crystal; method; remark; energy relative to the diamond structure [meV/atom]
R8 Si; DFT-r2SCAN; doubtful: it includes the strain energy of another functional's geometry; 196.3
ST12 C; CHGNet 0.3.0 (machine-learned potential); -; 948.8